Simulation summary

When Ga3BN3As (P3m1) is calculated with DFT (PBEsol) (remark: without LO-TO splitting), the ω_max(Γ) is 853 cm^-1. When Sc2O2Te (P-3m1) is calculated with MACE-MPA-0 (machine-learned potential), the mean atomic volume is 16.1 A^3/atom. When tetragonal CdHg2ZnTe4 (P-4m2, no. 115) ((110) in-plane biaxial strain of +2%, no out-of-plane cell relaxation) is calculated with hybrid DFT (HSE06), the frequency of the lowest Γ-point optical mode (negative values denote imaginary frequencies) is 25.40 cm^-1. When MnNiPdS6 (P312) is calculated with SCAN+rVV10 (remark: not the ground state), the mean atomic volume is 18.1 A^3/atom. We ran r²SCAN+SOC on monoclinic FrAgF5 (C2/m, no. 12) and found that its average DOS within approximately ±0.2 eV of the Fermi level is 0.074 states/eV per atom. When tetragonal TaNb3Se2 (P4mm, no. 99) is calculated with BEEF-vdW, the average DOS within approximately ±0.4 eV of the Fermi level is 0.612 states/eV per atom and the enthalpy of mixing ΔH_mix from the P4/nmm end members Ta2Se and Nb2Se is -20.48 meV/atom. When rhombohedral MgGa2TiO6 (R3, no. 146) (cell parameters taken from MgAl2TiO6) is calculated with hybrid DFT (HSE06), the frequency of the lowest Γ-point optical mode (negative values denote imaginary frequencies) is 185.0 cm^-1. We ran hybrid DFT (HSE06) on hexagonal NaAlNH (P6_3mc, no. 186) and found that its mass density is 2.390 g/cm^3, its average nearest-neighbor distance is 1.875 angstrom, its lattice constant a is 3.123 angstrom, its unit-cell parameter c is 10.69 angstrom and its mean N-site bond distance (CN = 3) is 1.878 angstrom. We ran DFT (r2SCAN) on tetragonal HfZr5As8 (I-4, no. 82) and found that its mean atomic volume is 19.4 A^3/atom. We ran DFT (PBEsol) on monoclinic LuBiO4 (C2/c, no. 15) and found that its bulk modulus B0 is 144 GPa. When monoclinic In2AlGaTe4 (Cm, no. 8) is calculated with hybrid DFT (HSE06), the highest zone-center phonon frequency of the computed cell is 338.8 cm^-1 and the enthalpy of mixing ΔH_mix from the Cm end members InAlTe2 and InGaTe2 is 0.425 meV/atom. We ran DFT (r2SCAN) on orthorhombic Ta2WSi6 (C222, no. 21) (remark: without LO-TO splitting) and found that its ω_max(Γ) is 431 cm^-1. We ran DFT (PBEsol) on orthorhombic Hf2ZrTiN4 (Pmm2, no. 25) and found that its electrical resistivity at 300 K is 18.2 micro-ohm cm. We ran DFT (r2SCAN) on cubic Ba2LuAsO6 (Fm-3m, no. 225) and found that its static relative permittivity is 18.9. We ran PET-OMat-S (machine-learned potential) on rhombohedral GeSb2Se2Te2 (R-3m, no. 166) (under biaxial strain of +1% in the (10-10) plane) (remark: without LO-TO splitting) and found that its ω_max(Γ) is 178 cm^-1. We ran DFT (PBEsol) on monoclinic BaSrPb4Te6 (C2/m, no. 12) (-1.2% [010] uniaxial strain) and found that its calculated electronic band gap is 1.23 eV. We ran DFT-LDA on orthorhombic CaSn2Te3 (Immm, no. 71) (cell parameters taken from CaPb2Te3) and found that its calculated electronic band gap is 0.56 eV. When tetragonal InGaAlBN4 (I-4, no. 82) is calculated with DFT (r2SCAN), the formation enthalpy is -0.65 eV/atom. We ran DFT (r2SCAN) on HfTi3Zr4N2 (Fmmm) and found that its formation enthalpy is -0.77 eV/atom. When monoclinic MgZn3S2Te2 (C2, no. 5) (-0.8% [100] uniaxial strain) is calculated with hybrid DFT (HSE06), the calculated direct gap Eg,dir is 2.604 eV, the E_strained − E_unstrained is 0.275 meV/atom and the uniaxial stress (+ tensile, − compressive) is -0.439 GPa. Experimentally, ZrO2 (phase not stated) has a refractive index of 2.13. We ran HSE06+BSE on anatase-type zirconium(IV) oxide (I4_1/amd, no. 141) and found that its EB of the lowest-lying direct exciton is 0.511 eV, its spectral position of the lowest-energy bright exciton is 5.219 eV and its n_BSE(589 nm) is 2.157. We ran BEEF-vdW on CsHS (P21/m) and found that its frequency of the lowest Γ-point optical mode (negative values denote imaginary frequencies) is 26.96 cm^-1. We ran DFT (r2SCAN) on cubic ScAuZn2 (Fm-3m, no. 225) and found that its mass density is 9.640 g/cm^3, its average nearest-neighbor distance is 2.752 angstrom, its lattice constant a is 6.356 angstrom and its mean Au-site bond distance (CN = 12) is 2.894 angstrom. When rhombohedral Ti2B (R3m, no. 160) is calculated with HSE12s, the average DOS within approximately ±0.2 eV of the Fermi level is 0.493 states/eV per atom. When KSbO2 (C2/c) is calculated with DD-RSH-CAM, the calculated electronic band gap is 4.08 eV. We ran vdW-DF on BiSeCl (R3m) and found that its calculated direct gap Eg,dir is 1.451 eV. When trigonal ZrSSe (P3m1, no. 156) is calculated with DFT-LDA, the mean atomic volume is 22.2 A^3/atom. When AlGa3O6 (Cm) is calculated with hybrid DFT (HSE06) (remark: doubtful: it includes the strain energy of another functional's geometry), the enthalpy of mixing ΔH_mix from the C2/m end members Ga2O3 and Al2O3 is 14.07 meV/atom. We ran PET-OMat-S (machine-learned potential) on orthorhombic LaAuZn2Sn (Imm2, no. 44) (remark: without LO-TO splitting) and found that its ω_max(Γ) is 195 cm^-1. When BaPb2SrO4 (P4/mmm) is calculated with hybrid DFT (HSE06) (remark: doubtful: the cell and its end members may not have kept one structure), the enthalpy of mixing ΔH_mix from the Pm-3m end members Ba3SrO4 and Pb3SrO4 is -12.87 meV/atom. We ran r²SCAN+D3(BJ)+SOC on Heusler HfPd2Sn (Fm-3m, no. 225) (under biaxial strain of -1.6% in the (001) plane) and found that its average DOS within approximately ±0.2 eV of the Fermi level is 0.369 states/eV per atom, its mean carrier speed at the Fermi energy is 5.428 10⁵ m/s, its E_strained − E_unstrained is -0.924 meV/atom and its avg. in-plane stress (+ = tension) is 0.447 GPa. We ran r²SCAN+D3(BJ)-ATM on Al2ZnGeN4 (I-4) and found that its mean atomic volume is 10.8 A^3/atom.